Computed values

Compound & Space group & System & Functional & sum of B atomic spin populations [electrons] & sum of N atomic spin populations [electrons] & sum of Si atomic spin populations [electrons] \\
\hline
h-BN & No. 194 & Si$_\text{B}$-V$_\text{B}$ associate, at the measured lattice, charge -3, spin 1/2, about C1 symmetry & HSE & 0.16 & 0.28 & 0.55 \\